First-principles data

Compound & System & Method & Remark & Pristine-wall migration barrier for the same area of wall [eV] \\
\hline
La_Hf–V_O complex at the 180° (010) domain wall in orthorhombic Pca2_1 Hf$_{0.5}$Zr$_{0.5}$O$_2$ & wall propagation by O passage through the cation plane, tetragonal mode flipped with zero polar-layer shift (local Pbca stacking), (001)-layered cations, total defect charge +1, sites (0, 0, 0) and (0.25, -0.25, -0.25) of the nonpolar prototype cell, 3-fold O site, areal pair density 1/(53 Å²) & r²SCAN+rVV10 & not checked against measurements & 0.743 \\
Fe_Ti at the 90° head-to-tail (101) DW in tetragonal PbTiO$_3$ & defect at (0.5, 0.5, 0.5) in the nonpolar prototype cell, charge -1, areal density on the wall of 1 per 89 Å² & r²SCAN+rVV10 & not checked against measurements; a lower bound & 0.043 \\
La_Zr–V_O complex at the 180° (100) domain wall in orthorhombic Pca2_1 ZrO$_2$ & wall without tetragonal-mode reversal or polar-layer shift, moving with O kept inside its metal tetrahedron, one q = +1 complex per 51 Å² of wall, located at (0, 0, 0) and (0.25, -0.25, 0.25) in the non-polar parent cell, 3-fold O site & LDA on r²SCAN+rVV10 geometries & not checked against measurements; depends on the cell's width & 0.186 \\
La(Hf) substitutional point defect at the 180° domain wall with (010) wall plane in FE orthorhombic Pca2_1 HfO$_2$ & with the tetragonal pattern kept and the polar layers in register, at -1% biaxial strain across the polar axis, charge -1, defect at (0, 0, 0) of the non-polar parent's cell, one defect per 53 Å² of wall, wall moving with oxygen staying in its cation tetrahedron & HSE06 on r²SCAN+rVV10 geometries & not checked against measurements & 0.193 \\
a proton bound to O at the 180° domain wall on (100) in polar orthorhombic (Pca21) HfO2 & with the tetragonal pattern kept and the polar layers in register, charge +1, defect at (0.25, 0.25, 0.25) of the non-polar parent's cell, 4-fold O site, one defect per 51 Å² of wall, wall moving with oxygen staying in its cation tetrahedron & r²SCAN on r²SCAN+rVV10 geometries & not checked against measurements; depends on the cell's width & 0.321 \\
substitutional Sc on the Ga site with a paired N vacancy at the 180° domain boundary on the (10-10) plane in wurtzite GaN & IDB*-type inversion domain wall (zigzag), defect in the +1 charge state at (0.333, 0.667, 0) and (0.333, 0.667, -0.5) of the non-polar reference cell, areal defect density 1/99 Å⁻², flat-wall migration & r²SCAN+rVV10 & not checked against measurements & 3.439 \\
protonic defect (H⁺ bound to O) at the 180° domain wall parallel to (10-10) in wurtzite ZnO & zigzag inversion domain wall IDB*, defect charge +1, one defect in every 101 Å² of wall plane, wall held planar throughout its motion & HSE06 on r²SCAN+rVV10 geometries & not checked against measurements & 1.474 \\
Al(Hf) substitutional point defect at the 180° domain wall with (100) wall plane in FE orthorhombic Pca2_1 Hf$_{0.5}$Zr$_{0.5}$O$_2$ & wall preserving the tetragonal pattern and polar-layer registry, alternating cation layers stacked along c, defect of charge -1 at (0, 0, 0) in the nonpolar parent cell, one per 51 Å² of wall, oxygen shifting only within its metal tetrahedron as the wall advances & LDA on r²SCAN+rVV10 geometries & not checked against measurements; depends on the cell's width & 0.293 \\
Mo-for-Nb substitution at a (11-20)-plane 180° domain wall in the R3c phase of LiNbO$_3$ & wall of Y type, charge +1, defect at (0, 0, 0) in the non-polar parent phase's rhombohedral cell, coverage of one defect per 82 Å² of wall & r²SCAN on r²SCAN+rVV10 geometries & not checked against measurements & 0.214 \\
Al_Hf–V_O complex at the 180° (010) domain wall in orthorhombic Pca2_1 HfO$_2$ & with the tetragonal pattern reversed and the polar layers in register, which is locally Pbca, charge +1, defect at (0, 0, 0) and (0.25, -0.25, 0.25) of the non-polar parent's cell, 3-fold O site, one defect per 53 Å² of wall, wall moving with oxygen staying in its cation tetrahedron & PBEsol on r²SCAN+rVV10 geometries & not checked against measurements & 1.937 \\
Y(Hf) substitutional point defect at the 180° domain wall with (010) wall plane in FE orthorhombic Pca2_1 HfO$_2$ & tetragonal mode in phase across the wall, in-register polar layers, -1 charge state, defect position (0, 0, 0) in nonpolar parent cell units, one defect every 53 Å² of wall, non-crossing wall motion (O within its cation tetrahedron) & r²SCAN+rVV10 & not checked against measurements & 0.264 \\
Hf-for-Nb substitution at a (11-20)-plane 180° domain wall in the R3c phase of LiNbO$_3$ & wall of Y type, charge -1, defect at (0.5, 0.5, 0.5) in the non-polar parent phase's rhombohedral cell, coverage of one defect per 82 Å² of wall & PBEsol on r²SCAN+rVV10 geometries & not checked against measurements & 0.172 \\
F(O) substitutional point defect at the 180° domain wall with (010) wall plane in FE orthorhombic Pca2_1 HfO$_2$ & opposite tetragonal-mode signs in the two domains, no polar-layer offset (locally Pbca), q = +1, defect at nonpolar parent coordinates (0.25, 0.25, 0.25), 4-coordinate O site, 53 Å² of DW per defect, DW motion with O crossing the cation plane & r²SCAN+rVV10 & not checked against measurements & 0.826 \\
O_N substitutional defect at the 180° DW on (10-10) in wz-AlN & zigzag inversion domain wall IDB*, defect charge +1, one defect in every 93 Å² of wall plane, wall held planar throughout its motion & HSE06 on r²SCAN+rVV10 geometries & not checked against measurements & 3.071 \\
Si_Al substitutional defect at the 180° DW on (10-10) in wz-AlN & zigzag inversion domain wall IDB*, defect charge +1, one defect in every 185 Å² of wall plane, wall held planar throughout its motion & PBEsol on r²SCAN+rVV10 geometries & not checked against measurements & 5.594 \\
Gd in place of Zr at the 180° domain wall on (100) in polar orthorhombic (Pca21) ZrO2 & with the tetragonal pattern reversed and the polar layers in register, charge -1, defect at (0, 0, 0) of the non-polar parent's cell, one defect per 51 Å² of wall, wall moving with oxygen crossing the cation plane & HSE06 on r²SCAN+rVV10 geometries & not checked against measurements & 0.079 \\
Y_Zr–V_O complex at the 180° (100) domain wall in orthorhombic Pca2_1 ZrO$_2$ & with the tetragonal pattern reversed and the polar layers in register, charge +1, defect at (0, 0, 0) and (0.25, -0.25, -0.25) of the non-polar parent's cell, 3-fold O site, one defect per 51 Å² of wall, wall moving with oxygen crossing the cation plane & PBEsol on r²SCAN+rVV10 geometries & not checked against measurements & 0.086 \\
N(O) substitutional point defect at the 180° domain wall with (110) wall plane in FE orthorhombic Pca2_1 HfO$_2$ & with the tetragonal pattern reversed and the polar layers in register, charge -1, defect at (0.25, 0.75, 0.25) of the non-polar parent's cell, 3-fold O site, one defect per 73 Å² of wall, wall moving with oxygen crossing the cation plane & PBEsol on r²SCAN+rVV10 geometries & not checked against measurements; depends on the cell's width & 0.276 \\
Y in place of Hf at the 180° domain wall on (010) in polar orthorhombic (Pca21) Hf0.5Zr0.5O2 & with the tetragonal pattern kept and the polar layers in register, cations ordered in planes that alternate along c, charge -1, defect at (0, 0, 0) of the non-polar parent's cell, one defect per 53 Å² of wall, wall moving with oxygen staying in its cation tetrahedron & HSE06 on r²SCAN+rVV10 geometries & not checked against measurements & 0.145 \\
Gd_Hf–V_O complex at the 180° (010) domain wall in orthorhombic Pca2_1 HfO$_2$ & wall without tetragonal-mode reversal or polar-layer shift, moving with O kept inside its metal tetrahedron, one q = +1 complex per 53 Å² of wall, located at (0, 0, 0) and (0.25, -0.25, 0.25) in the non-polar parent cell, 3-fold O site & HSE06 on r²SCAN+rVV10 geometries & not checked against measurements & 0.254 \\
Mg_Al substitutional defect at the 180° DW on (21-30) in wz-AlN & defect of charge -1, one per 81 Å² of domain wall, -2% biaxial strain at right angles to the polar axis, IDB* advancing by moving its pre-existing kinks (one every 2½ cells) & PBEsol on r²SCAN+rVV10 geometries & not checked against measurements & 1.161 \\
V_O at the 180° (010) domain wall in orthorhombic Pca2_1 ZrO$_2$ & opposite tetragonal-mode signs in the two domains, no polar-layer offset (locally Pbca), q = +2, defect at nonpolar parent coordinates (0.25, 0.25, 0.25), 4-coordinate O site, 54 Å² of DW per defect, DW motion with O crossing the cation plane & HSE06 on r²SCAN+rVV10 geometries & not checked against measurements & 0.768 \\
H in place of O at the 180° domain wall on (010) in polar orthorhombic (Pca21) Hf0.5Zr0.5O2 & with the tetragonal pattern reversed and the polar layers in register, which is locally Pbca, cations ordered in planes that alternate along c, charge +1, defect at (0.25, 0.75, 0.25) of the non-polar parent's cell, 3-fold O site, one defect per 53 Å² of wall, wall moving with oxygen crossing the cation plane & r²SCAN+rVV10 & not checked against measurements & 0.743 \\
Nb(Zr) substitutional point defect at the 180° domain wall with (010) wall plane in FE orthorhombic Pca2_1 ZrO$_2$ & defect at (0, 0, 0) of the nonpolar prototype cell, charge state +1, one per 54 Å² of a Pbca-type wall that reverses the tetragonal pattern, keeps polar-layer registry and moves with O crossing the cation plane & PBEsol on r²SCAN+rVV10 geometries & not checked against measurements & 0.650 \\
Sr in place of Hf at the 180° domain wall on (100) in polar orthorhombic (Pca21) Hf0.5Zr0.5O2 & with the tetragonal pattern reversed and the polar layers in register, cations ordered in planes that alternate along c, charge -2, defect at (0, 0, 0) of the non-polar parent's cell, one defect per 51 Å² of wall, wall moving with oxygen crossing the cation plane & LDA on r²SCAN+rVV10 geometries & not checked against measurements & 0.138 \\
Sc in place of Al paired with O in place of N at the 180° domain wall on (10-10) in wurtzite AlN & the zigzag inversion boundary IDB*, charge +1, defect at (0.333, 0.667, 0) and (-0.333, 0.333, 0) of the non-polar parent's cell, one defect per 93 Å² of wall, wall moving held flat & HSE06 on r²SCAN+rVV10 geometries & not checked against measurements & 3.071 \\
Ga in place of Zn at the 180° domain wall on (10-10) in wurtzite ZnO & the zigzag inversion boundary IDB*, charge +1, one defect per 101 Å² of wall, wall moving held flat & PBEsol on r²SCAN+rVV10 geometries & not checked against measurements & 1.460 \\
a vacancy of N at the 180° domain wall on (21-30) in wurtzite AlN & an IDB* with a kink every 2½ cells, whose step moves those kinks, charge +3, one defect per 82 Å² of wall & LDA on r²SCAN+rVV10 geometries & not checked against measurements & 0.976 \\
substitutional Sc on the Al site with a paired N vacancy at the 180° domain boundary on the (21-30) plane in wurtzite AlN & IDB* wall with one kink per 2.5 unit cells, moving by kink propagation, q = +1, defect sites (0.333, 0.667, 0) and (0.333, 0.667, -0.5) in the non-polar parent cell, wall area per defect 82 Å² & PBEsol on r²SCAN+rVV10 geometries & not checked against measurements & 0.940 \\
Al(Zr) substitutional point defect at the 180° domain wall with (010) wall plane in FE orthorhombic Pca2_1 ZrO$_2$ & defect at (0, 0, 0) of the nonpolar prototype cell, charge state -1, one per 54 Å² of a Pbca-type wall that reverses the tetragonal pattern, keeps polar-layer registry and moves with O crossing the cation plane & HSE06 on r²SCAN+rVV10 geometries & not checked against measurements & 0.768 \\
Ti in place of Al at the 180° domain wall on (11-20) in wurtzite AlN & the armchair inversion boundary, charge +1, one defect per 107 Å² of wall, wall moving held flat & r²SCAN+rVV10 & not checked against measurements & 2.042 \\
Bi_Pb at the 90° head-to-tail (101) DW in tetragonal PbTiO$_3$ & defect at (0, 0, 0) in the nonpolar prototype cell, charge +1, areal density on the wall of 1 per 89 Å² & r²SCAN on r²SCAN+rVV10 geometries & not checked against measurements; a lower bound & 0.047 \\